{"formula": "CaLaGa3O7", "sg": "Cmm2", "xc": "DFT-r2SCAN", "crystal density [g/cm^3]": 4.99, "ΔE vs. competing phases [meV atom⁻¹]": 2, "energy of cohesion [eV atom⁻¹]": 5.54}
{"formula": "Cr11Ru4", "sg": "P42/mnm", "xc": "DFT-r2SCAN", "maximum local moment m_max [μ_B]": 1.99, "saturation magnetisation μ_0M_s [T]": 0.00, "spin polarization ratio at the Fermi energy (absolute value) [%]": 0.00, "FM stabilisation energy against the most favourable competing order [meV per magnetic atom]": -37}
{"formula": "Nb₂S", "sg": "#129", "case": "(001) surface", "xc": "r²SCAN+rVV10", "work function Φ [eV]": 4.17}
{"formula": "Bi₂Sn₂Te₅", "sg": "#164", "xc": "rev-vdW-DF2", "net magnetization [μB/atom]": 0.00}
{"formula": "K₃NO₄", "sg": "#62", "xc": "DFT-HSE06", "E_form [eV atom⁻¹]": -1.04}
{"formula": "Eu₃InO", "sg": "#221", "case": "(100) surface", "xc": "DFT-r2SCAN", "remark": "on the Eu2O side of (100), N next to Eu, H to O", "r²SCAN co-adsorption energy of adjacent NH₃ fragments [eV]": 0.15}
{"formula": "AgC₂N₃", "sg": "#152", "case": "P at an interstitial site (Pᵢ)", "xc": "the study of a defect (r²SCAN+rVV10, against HSE06's band edges)", "defect formation energy E_f (E_F at midgap, most favorable chemical potentials) [eV]": 3.35, "ΔE_f of the interstitial (E_F at mid-gap, μ of the pure element) [eV]": 2.11}
{"formula": "Ba3ZrTi2O9", "sg": "P63/mmc", "xc": "DFT-r2SCAN", "B_0 [GPa]": 150}
{"formula": "ErNiIn", "sg": "#189", "case": "(11-21) surface", "xc": "DFT-r2SCAN", "H adsorption energy (r2SCAN) [eV]": -0.91, "CO adsorption energy (r2SCAN) [eV]": -2.04, "ΔE(H*) − ΔE(CO*) computed with r2SCAN [eV]": 1.13}
{"formula": "Na₃Ga₃Te₂O₁₂", "sg": "#230", "xc": "DFT-HSE06", "calculated smallest direct gap [eV]": 4.00, "calculated E_g (with SOC) [eV]": 4.00}
{"formula": "CrB-type NdPt", "case": "(010) surface", "xc": "the study of adsorption in BEEF-vdW (on RPBE's structures)", "BEEF-vdW ensemble uncertainty in the O adsorption energy [eV]": 0.35}
{"formula": "Ti₆O₂N", "sg": "#162", "case": "(10-10) surface", "xc": "DFT-r2SCAN", "work function Φ [eV]": 3.23}
{"formula": "K₃GdBr₃Cl₃", "sg": "#4", "xc": "r²SCAN+rVV10", "mean atomic volume [Å³/atom]": 32.5}
{"formula": "Sc₇Ge₂Te₂", "sg": "#44", "xc": "DFT-r2SCAN", "crystal density [g/cm^3]": 4.81, "ΔE vs. competing phases [meV atom⁻¹]": 41, "energy of cohesion [eV atom⁻¹]": 4.59, "D(E_F) [per eV per atom]": 0.57}
{"formula": "Pb₇CuSn₈Te₁₆", "sg": "#1", "xc": "HSEsol", "crystal density [g/cm^3]": 7.31, "ΔE vs. competing phases [meV atom⁻¹]": 28}
{"formula": "GeS₂", "sg": "#137", "case": "(001) surface", "xc": "r²SCAN+rVV10", "semi-local DFT electron affinity (EA) [eV]": 4.32, "semi-local DFT ionization potential (IP) [eV]": 5.92}